According to r²SCAN, the (010) facet of MnFe3Al2 intermetallic (space group #65) (outermost layer FeAl, subsurface MnFe) has a vacuum work function of 4.6 eV.